## Pt2In3 [P-3m1]
PBEsol+SOC results
plasma energy: 5.0 eV
root mean square Fermi speed: 0.97 ×10⁶ m/s
states of both spins at Fermi level: 0.20 per eV per atom
electron phonon coupling lambda: 0.21
transport electron phonon coupling: 0.22
phonon energy below which half of the transport coupling lies: 9.1 meV

## Al3Dy2Si2 [C2/m, monoclinic]
r2SCAN meta-GGA results
plasma energy: 4.3 eV
root mean square Fermi speed: 0.72 ×10⁶ m/s
coupling weighted logarithmic mean phonon energy: 22 meV
coupling weighted root mean square phonon energy: 27 meV
lambda times mean square phonon energy: 210 meV²
phonon energy below which half of lambda lies: 24 meV

## ZrY2N3 [P-3m1, trigonal]
r2SCAN meta-GGA results
plasma energy: 4.7 eV
root mean square Fermi speed: 0.79 ×10⁶ m/s
states of both spins at Fermi level: 0.18 per eV per atom
electron phonon coupling lambda: 0.42
transport electron phonon coupling: 0.51
phonon energy below which half of the transport coupling lies: 49 meV

## B33 HfNi [Cmcm]
r2SCAN meta-GGA results
plasma energy: 3.9 eV
root mean square Fermi speed: 0.42 ×10⁶ m/s
states of both spins at Fermi level: 0.53 per eV per atom
electron phonon coupling lambda: 0.37
transport electron phonon coupling: 0.35
phonon energy below which half of the transport coupling lies: 12 meV

## AlPd5Si [P4/mmm, tetragonal]
r2SCAN meta-GGA results
plasma energy: 5.2 eV
root mean square Fermi speed: 0.78 ×10⁶ m/s
states of both spins at Fermi level: 0.25 per eV per atom
electron phonon coupling lambda: 0.27
transport electron phonon coupling: 0.29
phonon energy below which half of the transport coupling lies: 9.5 meV

## GaHf2N [P6_3/mmc, hexagonal]
r2SCAN meta-GGA results
plasma energy: 4.4 eV
root mean square Fermi speed: 0.63 ×10⁶ m/s
states of both spins at Fermi level: 0.30 per eV per atom
electron phonon coupling lambda: 0.39
transport electron phonon coupling: 0.41
phonon energy below which half of the transport coupling lies: 16 meV

## Zr3C [R-3m, rhombohedral]
r2SCAN meta-GGA results
plasma energy: 3.5 eV
root mean square Fermi speed: 0.33 ×10⁶ m/s
coupling weighted logarithmic mean phonon energy: 13 meV
coupling weighted root mean square phonon energy: 19 meV
lambda times mean square phonon energy: 250 meV²
phonon energy below which half of lambda lies: 12 meV

## Ni3N [P6322]
r2SCAN meta-GGA results
plasma energy: 3.0 eV
root mean square Fermi speed: 0.24 ×10⁶ m/s
coupling weighted logarithmic mean phonon energy: 23 meV
coupling weighted root mean square phonon energy: 34 meV
lambda times mean square phonon energy: 350 meV²
phonon energy below which half of lambda lies: 20 meV

## SnZrScC [P6_3mc, hexagonal]
r2SCAN meta-GGA results
plasma energy (a): 4.4 eV
plasma energy (c): 1.0 eV

## IrIn2 [Fddd]
PBEsol+SOC results
plasma energy (a): 4.3 eV
plasma energy (b): 3.5 eV
plasma energy (c): 3.4 eV

## Al15YEr4 [R-3m, rhombohedral]
r2SCAN meta-GGA results
plasma energy (a): 3.9 eV
plasma energy (c): 4.3 eV

## C15 Pd2Ca
r2SCAN meta-GGA results
plasma energy: 3.8 eV
root mean square Fermi speed: 0.41 ×10⁶ m/s
states of both spins at Fermi level: 0.63 per eV per atom
electron phonon coupling lambda: 0.23
transport electron phonon coupling: 0.31
phonon energy below which half of the transport coupling lies: 10 meV